{"formula": "monoclinic HfO2", "sg": "P21/c", "case": "Ca on Hf's site next to a vacancy of O, charge -1, spin 1/2, on the O site with 3 Hf at a mean 2.08 Å, about C1 symmetry, nucleus: Hf with 6 O at 2.04 to 2.23 Å, 3.44 Å from the atom with the most spin", "xc": "PBEsol on HSE06 geometries", "atomic spin population (Voronoi partitioning) [electrons]": 0.224}